## Fe2MnNi5 in Cmmm
r2SCAN-L results
density of states N(E) averaged over approximately EF ± 0.2 eV: 0.715 states/eV per atom
electron spin polarization in an energy window around EF: -38.89 %
maximum local spin moment: 3.094 μ_B

## CuPRu in F-43m
r²SCAN results
density of states N(E) averaged over approximately EF ± 0.2 eV: 0.476 states/eV per atom
mean Fermi velocity ⟨vF⟩: 6.387 10⁵ m/s
G_Hill: 66.91 GPa
Young's modulus (Voigt–Reuss–Hill average): 180.9 GPa
C11: 292.0 GPa
C12: 159.3 GPa

## ScAl2Ga6 in P6/mmm
DFT-LDA results
density of states N(E) averaged over approximately EF ± 0.2 eV: 0.435 states/eV per atom

## MoNbW5 in Fmm2, +2.25% isotropic strain within the (001) plane
GGA-PBEsol results
density of states N(E) averaged over approximately EF ± 0.2 eV: 0.448 states/eV per atom
E(ε) − E(0): 23.47 meV atom⁻¹
average of the two in-plane principal stresses (tension taken as positive): 10.05 GPa

## LaRh2O6 in P-31m, +2.4% biaxial strain in the (10-10) plane
WC results
density of states N(E) averaged over approximately EF ± 0.2 eV: 0.496 states/eV per atom
electron spin polarization in an energy window around EF: -6.41 %
maximum local spin moment: 0.751 μ_B

## S4Sn2Te2Zr in P-3m1
BEEF-vdW results
density of states N(E) averaged over approximately EF ± 0.2 eV: 0.295 states/eV per atom

## Cu8Sn in I4/mmm
GGA-PBEsol results
density of states N(E) averaged over approximately EF ± 0.2 eV: 0.298 states/eV per atom
G_Hill: 46.10 GPa
Young's modulus (Voigt–Reuss–Hill average): 125.5 GPa
C11: 233.2 GPa
C12: 85.68 GPa
C13: 131.3 GPa

## orthorhombic OsB2 in Pmmn
rSCAN results
density of states N(E) averaged over approximately EF ± 0.2 eV: 0.185 states/eV per atom